Computed values

the reaction Al(CH3)3* → Al(CH3)2* + CH3* on Al-terminated RuAl(100) precovered with 14.9 F per nm², 1.07 nm² cell; r2SCAN+rVV10//rev-vdW-DF2 (remark: the same calculation in rev-vdW-DF2 missed its lab check on clean surfaces' barriers; the surface itself rearranges); activation energy (Ea) relative to the adsorbed reactant state 0.48 eV; reverse barrier referenced to the products adsorbed separately 1.25 eV